When LaSeS [P21/c] is calculated with r²SCAN+rVV10, the density is 5.70 g/cm³, the energy above competing phases is -17 meV/atom, the cohesive energy is 5.47 eV/atom and the states at Fermi level is 0.02 per eV per atom.